Calculated properties

gallium-doped ZrO$_{2}$ in the polar Pca2_1 phase, Ga on 6.25% of cation sites with compensating V_O on 1.56% of O sites, (001) film at -2% biaxial strain, one quasi-random Zr30Ga2O63 cell, uniform polarization reversal with the polar and spacer layers swapping roles by GGA-PBEsol (remark: not checked against measurements; probably an upper bound) => polarisation switching barrier 36.0 meV per formula unit
Pca2₁ ZrO$_{2}$ with Mg on 6.25% and Nb on 12.5% of the cation sites, stress-free, one quasi-random Zr26Nb4Mg2O64 cell, lowest unconstrained path found for polarization reversal in 32 formula units by r²SCAN (remark: not checked against measurements) => polarisation switching barrier 26.1 meV per formula unit
wurtzite AlN with Be on 12.5% of the cation sites and Ge on 12.5% of the cation sites, stress-free, one quasi-random Al36Be6Ge6N48 cell, uniform polarization reversal through the layered hexagonal structure by r²SCAN (remark: not checked against measurements) => polarisation switching barrier 299.9 meV per formula unit, ΔE between final and initial polarization states, E$_{final}$ − E$_{initial}$, with dopants kept on their original sites -0.9 meV per formula unit, spontaneous polarization P$_{s}$ (half the switched charge along c) 138.4 μC/cm2
HfO$_{2}$ in the polar orthorhombic Pca2_1 structure with Mg replacing 3.12% of the cations and O vacancies on 1.56% (compensating) and 1.56% (uncompensated) of the O sites, stress-free, one quasi-random Hf31MgO62 cell, lowest unconstrained path found for polarization reversal in 32 formula units by HSE06 on r²SCAN+rVV10 geometries (remark: not checked against measurements; may be too high; a path that begins at a vacancy wasn't tried) => polarisation switching barrier 65.5 meV per formula unit
polar o-ZrO$_{2}$ with 12.5% of the cations replaced by Ti, (111) film at -2% biaxial strain, one quasi-random Zr28Ti4O64 cell, uniform polarization reversal with oxygen crossing the cation planes, through Pbcm by HSE06 on r²SCAN+rVV10 geometries (remark: not checked against measurements) => polarisation switching barrier 112.2 meV per formula unit
chromium-doped HfO$_{2}$ in the polar Pca2_1 phase, Cr on 12.5% of cation sites with compensating V_O on 3.12% of O sites, stress-free, one quasi-random Hf28Cr4O62 cell, uniform polarization reversal with the polar and spacer layers swapping roles by GGA-PBEsol (remark: not checked against measurements; another path to the same state is lower) => polarisation switching barrier 107.2 meV per formula unit
lutetium-doped Hf$_{0.5}$Zr$_{0.5}$O$_{2}$ in the polar Pca2_1 phase, Lu on 6.25% of cation sites with compensating V_O on 1.56% of O sites, (111) film at -2% biaxial strain, one quasi-random Hf15Zr15Lu2O63 cell, uniform polarization reversal with oxygen crossing the cation planes, through Pbcm by GGA-PBEsol (remark: not checked against measurements) => polarisation switching barrier 141.7 meV per formula unit, ΔE between final and initial polarization states, E$_{final}$ − E$_{initial}$, with dopants kept on their original sites 9.2 meV per formula unit, spontaneous polarization P$_{s}$ (half the switched charge along c) 65.4 μC/cm2
polar orthorhombic (Pca21) ZrO2 with uncompensated vacancies on 1.56% of the O sites, (111) film at 0% biaxial strain, Zr32O63 cell, uniform polarization reversal through the tetragonal structure by LDA (remark: not checked against measurements) => polarisation switching barrier 39.4 meV per formula unit, ΔE between final and initial polarization states, E$_{final}$ − E$_{initial}$, with dopants kept on their original sites 0.2 meV per formula unit, spontaneous polarization P$_{s}$ (half the switched charge along c) 57.6 μC/cm2
polar orthorhombic (Pca21) Hf0.75Zr0.25O2 with Ba on 3.12% of the cation sites and compensating vacancies on 1.56% of the O sites, stress-free, one quasi-random Hf23Zr8BaO63 cell, uniform polarization reversal through the tetragonal structure by HSE06 on r²SCAN+rVV10 geometries (remark: not checked against measurements) => polarisation switching barrier 67.0 meV per formula unit
polar orthorhombic (Pca21) HfO2 with Ce on 12.5% of the cation sites, (001) film at 0% biaxial strain, one quasi-random Hf28Ce4O64 cell, uniform polarization reversal with the polar and spacer layers swapping roles by LDA (remark: not checked against measurements) => polarisation switching barrier 52.1 meV per formula unit, ΔE between final and initial polarization states, E$_{final}$ − E$_{initial}$, with dopants kept on their original sites 6.3 meV per formula unit, spontaneous polarization P$_{s}$ (half the switched charge along c) 50.5 μC/cm2
wurtzite GaN with 4.17% Be and 4.17% Ti on the cation sublattice, stress-free, one quasi-random Ga44Be2Ti2N48 cell, uniform polarization reversal through the layered hexagonal structure by GGA-PBEsol (remark: not checked against measurements) => polarisation switching barrier 413.7 meV per formula unit, ΔE between final and initial polarization states, E$_{final}$ − E$_{initial}$, with dopants kept on their original sites -0.7 meV per formula unit, spontaneous polarization P$_{s}$ (half the switched charge along c) 134.2 μC/cm2
magnesium-doped Hf$_{0.5}$Zr$_{0.5}$O$_{2}$ in the polar Pca2_1 phase, Mg on 3.12% of cation sites with compensating V_O on 1.56% of O sites, (001) film at +1% biaxial strain, one quasi-random Zr16Hf15MgO63 cell, lowest unconstrained path found for polarization reversal in 32 formula units by r²SCAN+rVV10 (remark: not checked against measurements; the path passes a structure below both polar states; the saddle is unconfirmed) => polarisation switching barrier 22.1 meV per formula unit
erbium-doped Hf$_{0.5}$Zr$_{0.5}$O$_{2}$ in the polar Pca2_1 phase, Er on 6.25% of cation sites with compensating V_O on 1.56% of O sites, (111) film at +2% biaxial strain, one quasi-random Hf15Zr15Er2O63 cell, uniform polarization reversal through the tetragonal structure by LDA (remark: not checked against measurements) => polarisation switching barrier 28.5 meV per formula unit, ΔE between final and initial polarization states, E$_{final}$ − E$_{initial}$, with dopants kept on their original sites 8.2 meV per formula unit, spontaneous polarization P$_{s}$ (half the switched charge along c) 46.5 μC/cm2
polar orthorhombic (Pca21) Hf0.5Zr0.5O2 with Sr on 3.12% of the cation sites, compensating vacancies on 1.56% of the O sites and uncompensated vacancies on 1.56% of the O sites, stress-free, one quasi-random Zr16Hf15SrO62 cell, uniform polarization reversal with the polar and spacer layers swapping roles by r²SCAN+rVV10 (remark: not checked against measurements) => polarisation switching barrier 52.3 meV per formula unit, ΔE between final and initial polarization states, E$_{final}$ − E$_{initial}$, with dopants kept on their original sites 23.2 meV per formula unit, spontaneous polarization P$_{s}$ (half the switched charge along c) 47.8 μC/cm2
strontium-doped Hf$_{0.5}$Zr$_{0.5}$O$_{2}$ in the polar Pca2_1 phase, Sr on 3.12% of cation sites with compensating V_O on 1.56% of O sites, (111) film at -2% biaxial strain, one quasi-random Zr16Hf15SrO63 cell, lowest unconstrained path found for polarization reversal in 32 formula units by r²SCAN+rVV10 (remark: not checked against measurements) => polarisation switching barrier 29.6 meV per formula unit
polar orthorhombic (Pca21) ZrO2 with Tm on 6.25% of the cation sites and compensating vacancies on 1.56% of the O sites, stress-free, one quasi-random Zr30Tm2O63 cell, uniform polarization reversal through the tetragonal structure by LDA (remark: not checked against measurements) => polarisation switching barrier 25.6 meV per formula unit, ΔE between final and initial polarization states, E$_{final}$ − E$_{initial}$, with dopants kept on their original sites 9.9 meV per formula unit, spontaneous polarization P$_{s}$ (half the switched charge along c) 50.8 μC/cm2
polar orthorhombic (Pca21) HfO2 with Sc on 12.5% of the cation sites and compensating vacancies on 3.12% of the O sites, (111) film at +2% biaxial strain, one quasi-random Hf28Sc4O62 cell, lowest unconstrained path found for polarization reversal in 32 formula units by LDA (remark: not checked against measurements; the path passes a structure below both polar states) => polarisation switching barrier 7.9 meV per formula unit
polar o-Hf$_{0.5}$Zr$_{0.5}$O$_{2}$ with 6.25% of the cations replaced by Sn, (001) film at -2% biaxial strain, one quasi-random Hf15Zr15Sn2O64 cell, uniform polarization reversal with oxygen crossing the cation planes, through Pbcm by r²SCAN (remark: not checked against measurements) => polarisation switching barrier 149.9 meV per formula unit, ΔE between final and initial polarization states, E$_{final}$ − E$_{initial}$, with dopants kept on their original sites 0.6 meV per formula unit, spontaneous polarization P$_{s}$ (half the switched charge along c) 67.8 μC/cm2
wurtzite GaN with 16.7% Ca and 8.33% Nb on the cation sublattice, stress-free, one quasi-random Ga36Ca8Nb4N48 cell, uniform polarization reversal through the layered hexagonal structure by r²SCAN+rVV10 (remark: not checked against measurements) => polarisation switching barrier 320.8 meV per formula unit, ΔE between final and initial polarization states, E$_{final}$ − E$_{initial}$, with dopants kept on their original sites 17.0 meV per formula unit, spontaneous polarization P$_{s}$ (half the switched charge along c) 122.9 μC/cm2
wurtzite GaN with 12.5% Ca and 12.5% Sn on the cation sublattice, stress-free, one quasi-random Ga36Ca6Sn6N48 cell, lowest unconstrained path found for polarization reversal in 48 formula units by HSE06 on r²SCAN+rVV10 geometries (remark: not checked against measurements) => polarisation switching barrier 78.7 meV per formula unit
polar orthorhombic (Pca21) ZrO2 with La on 6.25% of the cation sites and compensating vacancies on 1.56% of the O sites, (111) film at +2% biaxial strain, one quasi-random Zr30La2O63 cell, lowest unconstrained path found for polarization reversal in 32 formula units by r²SCAN (remark: not checked against measurements) => polarisation switching barrier 34.9 meV per formula unit
wurtzite Al$_{0.75}$Sc$_{0.25}$N with Be on 2.08% of the cation sites and O on 2.08% of the anion sites, stress-free, one quasi-random Al35Sc12BeN47O cell, uniform polarization reversal through the layered hexagonal structure by LDA (remark: not checked against measurements) => polarisation switching barrier 80.7 meV per formula unit, ΔE between final and initial polarization states, E$_{final}$ − E$_{initial}$, with dopants kept on their original sites 4.1 meV per formula unit, spontaneous polarization P$_{s}$ (half the switched charge along c) 115.3 μC/cm2
Zn$_{0.67}$Mg$_{0.33}$O:S (wurtzite, 4.17% of anion sites substituted), unstressed, one Zn$_{32}$Mg$_{16}$O$_{46}$S$_{2}$ SQS, +P to −P along the lowest unconstrained path located, 48 f.u. switched by r²SCAN (remark: not checked against measurements) => polarisation switching barrier 55.8 meV per formula unit
polar orthorhombic ZrO$_{2}$ (No. 29) with 3.12% of the anions replaced by N and 1.56% of the O sites vacant to balance charge, (111) film at -2% biaxial strain, Zr32O61N2 cell, uniform polarization reversal through the tetragonal structure by r²SCAN+rVV10 (remark: not checked against measurements) => polarisation switching barrier 29.8 meV per formula unit, ΔE between final and initial polarization states, E$_{final}$ − E$_{initial}$, with dopants kept on their original sites 17.6 meV per formula unit, spontaneous polarization P$_{s}$ (half the switched charge along c) 51.6 μC/cm2, spontaneous polarization P$_{s}$ perpendicular to the film plane 30.8 μC/cm2